compound, case, method, remark, "electronic adsorption energy ΔE_ads, exothermic negative [eV]"
MeCHO adsorbed on amorphous Si3N4 with 4.3 NH2 and 4.3 NH per nm², associative (non-dissociative) adsorption at 0.86 nm⁻², HSE06-D3//r2SCAN+rVV10, "not checked against measurements; one small patch, and a learned potential made the glass; the surface is metastable, as it has a lower form; at best metastable, as a reacted form is lower in r2SCAN+rVV10", -0.79